First-principles data

crystal & space group & case & experiment & functional & remark & result \\
\hline
monoclinic manganese(II) perrhenate (MnRe$_{2}$O$_{8}$) & C2/m & - & - & r2SCAN+SOC & - & orbital moments (spins along [1 0 −1], Mn) 0.003 μB; orbital moments (spins along [1 0 −1], Re) -0.005 μB \\
hexagonal vanadium diboride & - & - & formation enthalpy = -48.7 kcal/mol (298 K) & r2SCAN0 & - & formation energy -0.80 eV/atom \\
CuGa3As2Se2 & P-4m2 & - & - & GW (G₀W₀@HSE06) & - & calculated band gap 1.27 eV \\
orthorhombic Pr$_{3}$Os & Pnma & - & - & r2SCAN & - & field gradient Vzz (Os) 13.7 ×10²¹ V/m²; field gradient's asymmetry (Os) 0.69; quadrupole coupling size (Os) 285 MHz; highest NQR line (Os) 153 MHz \\
3R-WS2 & R3m & W on S's site, site 3a at 0 0 0.42 & - & HSE06 & further charges may be stable & transition level above valence band (+1/0) 0.42 eV; transition level below conduction band (+1/0) 1.18 eV \\
orthorhombic ordered Sr$_{0.5}$Ca$_{0.5}$MnO$_{3}$ & Cmmm & - & - & r2SCAN & - & Neel temperature 130 K; mean field temperature 220 K; Curie Weiss temperature -335 K; magnon bandwidth 40 meV; fastest magnon speed 15 km/s; slowest magnon speed 8.5 km/s \\
triclinic AuAlTe$_{2}$ & P-1 & - & - & r2SCAN+rVV10 & - & field gradient Vzz (Au) -2.06 ×10²¹ V/m²; field gradient's asymmetry (Au) 0.39; quadrupole coupling size (Au) 27.2 MHz; highest NQR line (Au) 13.9 MHz \\
Mg3MoN4 & Pmn21 & Nb on Mo's site, in equilibrium with the phases into which the crystal would decompose & - & r2SCAN with HSE06 band edges & - & formation energy with Fermi level at valence band top (charge 0) 2.14 eV; formation energy with Fermi level at valence band top (charge -1) 3.04 eV \\
fluorite calcium fluoride & - & vanadium-for-calcium substitution & - & r2SCAN with HSE06 band edges & - & transition level above valence band (+3/+2) 1.53 eV; transition level below conduction band (+3/+2) 7.92 eV; transition level above valence band (+2/+1) 2.42 eV; transition level below conduction band (+2/+1) 7.03 eV; transition level above valence band (+1/0) 5.64 eV; transition level below conduction band (+1/0) 3.80 eV \\
monoclinic Ba$_{2}$Cu$_{2}$IrO$_{6}$ & C2/m & - & - & r2SCAN+U & - & field gradient Vzz (Ir) -4.66 ×10²¹ V/m²; field gradient's asymmetry (Ir) 0.70; quadrupole coupling size (Ir) 92.0 MHz; highest NQR line (Ir) 49.6 MHz \\
Ni3Pt2Au & P4/mmm & - & - & r2SCAN+SOC & - & orbital moments (spins along c, Pt) 0.102 μB; orbital moments (spins along a, Pt) 0.117 μB \\
triclinic Ni$_{3}$Mn$_{2}$V(PO$_{4}$)$_{6}$ & P1 & - & - & r2SCAN+U & - & formation energy -2.09 eV/atom \\
tetragonal BaCdSbF & P4/nmm & - & - & HSE06+SOC & - & undoped conductivity over relaxation time (300 K) 6.8e-06 ×10¹⁸ per Ω m s \\
rock-salt yttrium antimonide & Fm-3m & - & - & vdW-DF3-opt2 & - & isotropic shear modulus 38.5 GPa; isotropic Young's modulus 96.2 GPa; isotropic Poisson's ratio 0.250; elastic constant C12 15.9 GPa; elastic constant C13 15.9 GPa \\
rhombohedral Cu$_{2}$Au$_{2}$Zn$_{3}$ & R-3m & Au-197 Moessbauer spectrometry & - & r2SCAN & - & quadrupole splitting (Au) 0.30 mm/s; field gradient Vzz (Au) 2.81 ×10²¹ V/m²; field gradient's asymmetry (Au) 0.00 \\
WSi$_{2}$(001) [I4/mmm]/Ta$_{5}$B$_{6}$(010) [Cmmm] interface & - & - & - & r2SCAN+rVV10 & - & work of separation 5.03 J/m²; shortest distance across 2.31 Å; contact potential 0.25 eV \\
CsCaP3O9 & Pnma & at 300 K & - & r2SCAN & - & four phonon percent of heat carrying phonons scattering 7; tunnelling percent of conductivity 34 \\
hexagonal Ba$_{2}$AgAuBi$_{2}$ & P-6m2 & - & - & r2SCAN+rVV10 & - & field gradient Vzz (Au) 32.5 ×10²¹ V/m²; field gradient's asymmetry (Au) 0.00; quadrupole coupling size (Au) 430 MHz; highest NQR line (Au) 215 MHz \\
CuI(110) [F-43m]/Cu$_{2}$O(110) [Pn-3m] interface & - & - & - & r2SCAN+rVV10 & - & interface dipole 0.82 eV \\
tetragonal Cd$_{5}$OS$_{4}$ & I-4m2 & missing cadmium atom, reduced coordinates (0, 0, 0.22), position 4e & - & r2SCAN with HSE06 band edges & further charges may be stable & unpaired electrons (charge -1) 1 \\
tetragonal SrIr$_{4}$Si$_{2}$ & P4$_{2}$/mnm & - & - & r2SCAN & - & field gradient Vzz (Ir) -14.0 ×10²¹ V/m²; field gradient's asymmetry (Ir) 0.00 \\
trigonal MgGeTeO$_{6}$ & P-31c & antimony-for-germanium substitution, equilibrated with the crystal's decomposition phases & - & r2SCAN with HSE06 band edges & further charges may be stable & formation energy with Fermi level in mid gap 0.55 eV \\
monoclinic NiAuSe$_{4}$ & P2/m & Au-197 Moessbauer spectrometry & - & r2SCAN & - & quadrupole splitting (Au) 2.58 mm/s; field gradient Vzz (Au) 23.8 ×10²¹ V/m²; field gradient's asymmetry (Au) 0.36 \\
SiO$_{2}$(100) [I-42d]/LiTa$_{3}$O$_{8}$(110) [C2/c] interface & - & - & - & r2SCAN+rVV10 & - & work of separation 1.85 J/m²; interface dipole -0.51 eV \\